DFT results

(2,4-dimethylpentadienyl)(ethylcyclopentadienyl)ruthenium adsorbed on bare W(110), coverage 0.88 per nm², intact
functional: rev-vdW-DF2
remark: partly dissociated, with a bond stretched by over 18%
shortest bond from adsorbate Ru to surface W: 2.48 Å